## ScFe4Si2 in P42/mnm, (001) surface, 3.7-Å-thick slab
HISS results
remark: doubtful
conduction band minimum below the vacuum level: 4.24 eV

## potassium tribromide in P-1, (010) surface, 12.3-Å-thick slab
r²SCAN results
conduction band minimum below the vacuum level: 4.74 eV

## KAgSe in P4/nmm, (100) surface, 4.4-Å-thick slab
TM results
conduction band minimum below the vacuum level: 1.95 eV

## CsSnSb in C2/m, (110) surface, 8.4 Å film
vdW-DF3-opt1 results
conduction band minimum below the vacuum level: 3.33 eV

## MgSb2F8 in C2/m, sheet, 2 layers
PBEsol+D3(BJ) results
conduction band minimum below the vacuum level: 1.69 eV

## RbInPo in Cmcm, (001) surface, 11.0-Å-thick slab
HSE results
conduction band minimum below the vacuum level: 2.68 eV

## Sn2HfSiO6 in R3, sheet, 2 layers
LDA results
remark: doubtful
conduction band minimum below the vacuum level: 2.68 eV

## Ba2MgBi2 in Cmc21, (100) surface, 5.0 Å film
r²SCAN results
conduction band minimum below the vacuum level: 1.50 eV

## BaAuBiSe3 in P21/m, (010) surface, 8.5 Å film
GGA-PBEsol results
remark: doubtful: the cells may differ in a second way, such as a distortion that only some of them made, so their differences needn't come from the stated change
conduction band minimum below the vacuum level: 4.36 eV

## Rb2RuCl5Br in I4mm, (100) surface, 7.0-Å-thick slab
r²SCAN results
conduction band minimum below the vacuum level: 5.69 eV

## MgPbSe2 in C2/m, (100) surface, 10.1 Å film
WC results
conduction band minimum below the vacuum level: 3.90 eV

## SrSiAs2, (110)-oriented film, thickness: approx. 10 Å, indexing: ordered cell, substitution: Bi for outermost As
HSE results
conduction band minimum below the vacuum level: 3.29 eV

## HfSe2 in R-3m, sheet, 1 layer
SCAN results
conduction band minimum below the vacuum level: 4.95 eV

## thortveitite-type scandium digermanate in C2/m, (110) surface, 5.1-Å-thick slab
TM results
conduction band minimum below the vacuum level: 3.26 eV

## titanium(II) bromide in C2/m, nanosheet, 1L nanosheet
LDA results
conduction band minimum below the vacuum level: 4.21 eV

## Cd2ZnSe3 in P3m1, (11-20) surface, 10.5-Å-thick slab
GGA-PBEsol results
conduction band minimum below the vacuum level: 4.31 eV